Q: What does MACE-MPA-0 (machine-learned potential) give for SnCSi$_{2}$O$_{8}$ [Immm, orthorhombic]?
A: The lowest optical phonon frequency at Γ (imaginary shown as negative) is -540.7 cm-1.